Calculated properties

crystal, symmetry, theory, result
Hf8AgZn3, #123, DFT-r2SCAN, occupation n_5d per Hf atom 3.2; occupied Hf 5d band center relative to the Fermi level -1.83 eV; occupation n_4d per Ag atom 9.7; occupied Ag 4d band center relative to the Fermi level -5.52 eV; occupation n_3d per Zn atom 9.9; occupied Zn 3d band center relative to the Fermi level -7.44 eV
Pb2Cu7(AsO4)6, #2, r²SCAN+U, occupation n_6s per Pb atom 1.9; band center ε_6s − E_VBM of occupied Pb states -4.84 eV; occupation n_6p per Pb atom 0.8; band center ε_6p − E_VBM of occupied Pb states -3.43 eV; occupation n_3d per Cu atom 9.2; band center ε_3d − E_VBM of occupied Cu states -3.42 eV
Co2NbSn, #225, DFT-r2SCAN, occupation n_5p per Sn atom 3.1; occupied Sn 5p band center relative to the Fermi level -4.82 eV
Ni5ZnAl4, #123, DFT-r2SCAN, occupation n_3d per Ni atom 9.0; occupied Ni 3d band center relative to the Fermi level -2.30 eV; occupation n_3d per Zn atom 10; occupied Zn 3d band center relative to the Fermi level -7.52 eV; occupation n_3p per Al atom 2.5; occupied Al 3p band center relative to the Fermi level -4.57 eV
C2H8BrN, #15, r²SCAN+rVV10, occupation n_4p per Br atom 5.7; band center ε_4p − E_VBM of occupied Br states -0.45 eV
Ba6Au5P, Immm, DFT-r2SCAN, occupation n_5p per Ba atom 6.0; occupied Ba 5p band center relative to the Fermi level -14.28 eV; occupation n_5d per Au atom 9.9; occupied Au 5d band center relative to the Fermi level -4.54 eV; occupation n_3p per P atom 4.9; occupied P 3p band center relative to the Fermi level -1.82 eV
LuFe2B2, #139, DFT-r2SCAN, occupation n_5d per Lu atom 2.3; occupied Lu 5d band center relative to the Fermi level -3.73 eV; occupation n_4f per Lu atom 14; occupied Lu 4f band center relative to the Fermi level -3.89 eV; occupation n_3d per Fe atom 6.7; occupied Fe 3d band center relative to the Fermi level -2.61 eV
C16H8Br6IS12, P-1, r²SCAN+rVV10, occupation n_2p per C atom 3.0; occupation n_1s per H atom 0.6; occupied H 1s band center relative to the Fermi level -6.46 eV; occupation n_3p per S atom 3.9; occupied S 3p band center relative to the Fermi level -5.16 eV; occupation n_5p per I atom 4.9
BaCa2Al2Ge2, #71, DFT-r2SCAN, occupation n_4p per Ge atom 3.8; occupied Ge 4p band center relative to the Fermi level -1.96 eV
TlInThCl6, #163, r²SCAN+rVV10, occupation n_6d per Th atom 2.0; occupation n_5f per Th atom 0.6; band center ε_5f − E_VBM of occupied Th states -2.08 eV; occupation n_3p per Cl atom 5.4; band center ε_3p − E_VBM of occupied Cl states -2.40 eV
Bi2O2(C4O4), #12, r²SCAN+rVV10, occupation n_2p per O atom 4.8; band center ε_2p − E_VBM of occupied O states -4.24 eV
WRh5Ir4, P1, DFT-r2SCAN, occupation n_5d per W atom 4.7; occupied W 5d band center relative to the Fermi level -3.67 eV; occupation n_4d per Rh atom 8.2; occupied Rh 4d band center relative to the Fermi level -3.26 eV; occupation n_5d per Ir atom 7.8; occupied Ir 5d band center relative to the Fermi level -3.77 eV
C12H20OS4, P-1, r²SCAN+rVV10, occupation n_2p per C atom 2.9; band center ε_2p − E_VBM of occupied C states -4.69 eV; occupation n_1s per H atom 0.6; band center ε_1s − E_VBM of occupied H states -4.74 eV; occupation n_2p per O atom 4.8; band center ε_2p − E_VBM of occupied O states -3.25 eV
Pd8Cu3Au8, P-1, DFT-r2SCAN, occupation n_4d per Pd atom 9.4; occupied Pd 4d band center relative to the Fermi level -2.22 eV; occupation n_3d per Cu atom 9.8; occupied Cu 3d band center relative to the Fermi level -2.04 eV; occupation n_5d per Au atom 9.7; occupied Au 5d band center relative to the Fermi level -4.19 eV
InGaSnO5, #10, DFT-r2SCAN, occupation n_5s per In atom 0.5; band center ε_5s − E_VBM of occupied In states -4.62 eV; occupation n_5p per In atom 0.7; band center ε_5p − E_VBM of occupied In states -2.80 eV; occupation n_4s per Ga atom 0.5; band center ε_4s − E_VBM of occupied Ga states -5.61 eV
InRhPuO6, #163, r²SCAN+U, occupation n_6d per Pu atom 1.5; band center ε_6d − E_VBM of occupied Pu states -4.59 eV; occupation n_5f per Pu atom 4.7; band center ε_5f − E_VBM of occupied Pu states -2.32 eV; occupation n_2p per O atom 4.7; band center ε_2p − E_VBM of occupied O states -3.59 eV